Crystal  Symmetry  System  Functional  Calculated E_g (direct) [eV]
CsRbO(11-20)  R3m  thickness t = 8.2 Å  HSE06  1.458